Ga_Si defect coordinated to 2 Ge and 2 Si at site 1 in plane 3 of Si0.5Ge0.5/a-Ni0.50(Si,Ge)0.50 junction sample 1 | HSE06 + spin-orbit coupling | segregation energy relative to the bulk -0.405 eV | change in electron Schottky barrier height 0.425 eV
oxygen migration pathway Ge–BH–Si(IV), with Ge in place of Si(IV) and BH in place of O, in the amorphous SiO2 network at a strain of +2.0% (model C, across site 46, 162° Si–O–Si angle) | PET-MAD (a learned potential) | E_form vs. the atom in crystalline Si 0.455 eV | E_final − E_initial for the jump -1.72 eV
O migration along the Sn–Si²⁺–CH2 path at the Si(001)/SiO2 interface, with Sn replacing Si⁰ and CH2 replacing a host O atom (model A, entry 10, Si–Si bond length 2.37 Å, Si–O–Si angle 138°) | hybrid DFT (HSE06) | E_final − E_initial for the jump 0.705 eV | E_mig 3.81 eV
Si hopping along O-Si⁴⁺-O in amorphous SiO2, model E (around 32: Si-O-Si 120° and 133°) at +1.5% strain | PET-MAD (a learned potential) | E_final − E_initial for the jump 0.344 eV | E_mig 1.11 eV
boron migrating by the Si²⁺–Si²⁺–CH2 pathway (O replaced by CH2) in model A of the -1.2%-strained Si(110)–SiO2 interface (entry 42, 2.34 Å Si–Si bond, 145° Si–O–Si angle) | PET-MAD (a learned potential) | E_final − E_initial for the jump 0.0201 eV | E_mig 0.33 eV
S substituting for Si in plane 4 (site 8, 4 Si neighbors) at the a-Ti0.50Si0.50/Si interface, wide sample 9 | HSE06 + spin-orbit coupling | segregation energy relative to the bulk -0.78 eV | change in electron Schottky barrier height -0.606 eV
substitutional Se at the Ge site with 6 Ti and 2 Ge neighbours (site 35) on the amorphous side of the a-Ti0.50(Si,Ge)0.50/Si0.5Ge0.5 interface (wide sample 10) | r2SCAN (VASP, relaxed) | segregation energy relative to the bulk -2.54 eV | change in electron Schottky barrier height -0.0129 eV | added volume ΔV from the dopant -1.69 Å3
a Σ19(116) grain boundary in Mo with S in hole 1 and O in hole 2 and O for its tight atom | DFT (r2SCAN) | segregation energy per defect -2.38 eV | excess volume 1.15 Å | specific resistance 1.506 fΩ m²
In replacing Si in atomic plane 1 of the interface between amorphous Ti0.50Si0.50 and Si (site 1, coordinated to 3 Ti and 4 Si, wide sample 8) | PET-MAD (a learned potential, unrelaxed) | segregation energy relative to the bulk -0.361 eV
-3.5%-strained iron (110) surface with adsorbed O atoms | r2SCAN (VASP) | adsorption energy ΔE_O at θ = 1/4 ML -3.60 eV | differential O adsorption energy from 1/4 to 1/2 ML -2.03 eV | differential O chemisorption energy (1/2 → 1 ML) -1.18 eV | O–surface stretching frequency at 1/4 ML 489 cm^-1
+5%-strained nickel (111) surface with adsorbed O atoms | BEEF-vdW (Quantum ESPRESSO) (remark: may be unconverged) | work function change at 1/4 ML 0.66 eV
Tl hop at Si(110)/SiO2 (interface model A, path Si¹⁺-O-Si⁴⁺, across #33, Si-O-Si = 160°, strain ε = -5.2%) | PET-MAD (a learned potential) | E_form vs. the atom in crystalline Si 1.82 eV | E_final − E_initial for the jump 1.30 eV
substitutional Sb on Si site 4 of plane 2, with 4 Si nearest neighbors, in sample 2 of an amorphous Pt0.50Si0.50 contact to Si | HSE06 + spin-orbit coupling | segregation energy relative to the bulk -1.06 eV | change in electron Schottky barrier height -0.376 eV
Σ = 11 (332) boundary in rhodium | PET-MAD (a learned potential) | grain boundary formation energy 1.08 J m-2 | excess volume 0.223 Å
atomic oxygen on the Ru(0001) surface following a 30 L O2 exposure at 200 K | BEEF-vdW (VASP) | adsorption energy of the last-adsorbed oxygen atoms -1.76 eV | average O adsorption energy -2.16 eV
O/Re(1 ML)/Os/Pd(111) (ε = -2%) | r2SCAN (our DFT code) | adsorption energy ΔE_O at θ = 1/4 ML -3.54 eV | differential O adsorption energy from 1/4 to 1/2 ML -3.56 eV | differential O chemisorption energy (1/2 → 1 ML) -3.26 eV | O–surface stretching frequency at 1/4 ML 555 cm^-1
σ-bond insertion of SiF2 into H3Si–Cl | OrbMol (a learned potential, on PBE0 structures) | binding energy of the pre-reaction complex 12.16 kJ/mol | E(TS) − E(separated reactants) for insertion 65.75 kJ/mol | E(products) − E(reactants) -125.19 kJ/mol
elementary P diffusion step along the O–Si⁴⁺–O linkage around site no. 4 (θ(Si–O–Si) = 129°, 130°) at the model C Si(110)–SiO2 interface subjected to -6.0% strain | PET-MAD (a learned potential, repeats: 2x2x1) | E_form vs. the atom in crystalline Si 5.05 eV | E_final − E_initial for the jump -0.612 eV
boron diffusion via O-Si⁴⁺-O around site 102 (Si-O-Si bond angles of 141° and 162°) in amorphous SiO2 in the presence of an O vacancy | r2SCAN (VASP, on a learned potential's structure) | E_final − E_initial for the jump -0.542 eV | E_mig 3.22 eV
insertion of AlCl into the H3Si–SiH3 bond | HSE06 (PySCF) | E(TS) − E(separated reactants) for insertion 120.22 kJ/mol | E(products) − E(reactants) -70.75 kJ/mol | S–T gap of the attacking species 269.79 kJ/mol
substitutional As on Si site 1 of plane 5, with 4 Si nearest neighbors, in sample 11 of an amorphous Ti0.50Si0.50 contact to Si | HSE06 + spin-orbit coupling | segregation energy relative to the bulk -0.312 eV | change in electron Schottky barrier height -0.656 eV
substitutional Ga on Si site 1 of plane 3, with 4 Si nearest neighbors, in sample 2 of an amorphous Ti0.50Si0.50 contact to Si | PET-MAD (a learned potential, unrelaxed) | segregation energy relative to the bulk -0.446 eV
O2 on Zr(0001) at an oxygen coverage of 1/2 ML | the mean of r2SCAN and BEEF-vdW | O2 dissociation energy barrier ΔE‡ 0.00 eV | dissociative adsorption energy of O2 -10.9 eV | work function of the surface before the arrival of O2 4.22 eV
O2 on a Pt(111)-supported Pd monolayer precovered with 3/4 ML of oxygen | PET-MAD (a learned potential) | O2 dissociation energy barrier ΔE‡ 1.1 eV | dissociative adsorption energy of O2 -0.23 eV
a Σ3(112) grain boundary in Ir with P in hole 1 | LDA (SIESTA, on a learned potential's structure, basis: double-ζ polarised, transmission mesh ang: 130) | specific resistance 0.6006 fΩ m²
insertion of AlF into the H3Si–SnH3 bond | CCSD(T) (PySCF, jul-cc-pV(D+d)Z) | E(TS) − E(separated reactants) for insertion 124.63 kJ/mol | E(products) − E(reactants) -47.87 kJ/mol
C-segregated Σ13(510) molybdenum grain boundary (interstitial position 1) | PET-MAD (a learned potential) | segregation energy per defect -2.19 eV | grain boundary formation energy 0.297 J m-2 | excess volume 0.277 Å
Pb hopping along CH2(for O)-Si⁴⁺-O at a Si(110)/SiO2 interface, model D (around 29: Si-O-Si 158° and 144°) at +4.7% strain | hybrid DFT (HSE06) | E_form vs. the atom in crystalline Si 2.26 eV | E_final − E_initial for the jump -0.667 eV
B hop along Si(II)-N-Ge (N on the O site, Ge on the Si(IV) site, SiO2/Si(001) interface, model B, across site 26, θ(Si-O-Si) = 153°, strain ε = +7.5%) | PET-MAD (a learned potential) | E_final − E_initial for the jump -0.261 eV | E_mig 1.85 eV
O/Co(0001) adsorption system | RPA (VASP) | adsorption energy ΔE_O at θ = 1/4 ML -2.73 eV | differential O adsorption energy from 1/4 to 1/2 ML -1.64 eV
substitutional Sn on Si site 1 of plane 2, with 4 Si nearest neighbors, in sample 14 of an amorphous Ti0.50Si0.50 contact to Si | PET-MAD (a learned potential, unrelaxed) | segregation energy relative to the bulk 0.138 eV
H hopping along O-Si⁴⁺-O at a thick Si(001)/SiO2 interface, model D (around 16: Si-O-Si 131° and 139°) | r2SCAN (CP2K, relaxed) | E_final − E_initial for the jump 0.598 eV | E_mig 1.11 eV